DFT results

crystal, symmetry, system, functional, remark, isotropic HFCC of ²⁹Si [MHz], ²⁹Si anisotropic hyperfine parameter b (with A∥ = a + 2b) [MHz]
diamond cubic Si, Fd3̄m, "Se_Si–S_Si center, charge +1, spin 1/2, about C3v symmetry, nucleus: Si with 4 Si at 2.35 to 2.37 Å, 3.79 Å from the atom with the most spin, mean of 6 alike", DD-PBE0 on HSE06 geometries, probably depends on the cell's size; sensitive to the k-mesh; the isotropic part lacks core polarization, -12.9, -0.55